Calculated properties

[ωB97M-V//ωB97X-D3(BJ)] the reactant complex of the gas-phase ligand exchange Ni(tmeda)Cl2 + Al(C2H5)3 → Ni(tmeda)(C2H5)Cl + Al(C2H5)2Cl, triplet; tmeda: tetramethylethylenediamine (remark: not checked against measurements): relative enthalpy at 298 K (vs. separated reactants) = -91.5 kJ/mol
[r2SCAN-D4//ωB97X-D3(BJ)] reactant complex of the gas-phase oxidative addition Ru(tmm)(CO)2 + PH3 → RuH(PH2)(tmm)(CO)2, singlet; tmm: trimethylenemethane (remark: not checked against measurements): relative enthalpy at 298 K (vs. separated reactants) = -168.9 kJ/mol
[ωB97M-V//ωB97X-D3(BJ)] the reactant complex of the gas-phase protolysis WCl4F + HF → WCl3F2 + HCl, doublet (remark: not checked against measurements; strong spin-orbit coupling is left out): relative enthalpy at 298 K (vs. separated reactants) = -29.4 kJ/mol
[PBE0-D3(BJ)//ωB97X-D3(BJ)] gas-phase adduct of Rh(OH)2Cl with H2O preceding protonolysis to Rh(OH)3 and HCl, spin multiplicity 1 (remark: not checked against measurements): relative enthalpy at 298 K (vs. separated reactants) = -63.0 kJ/mol